Computed values

Crystal	Symmetry	Method	Remark	Total magnetic moment per atom [μ_B/atom]
CoAu5	Cmmm	LDA	not the ground state	0.26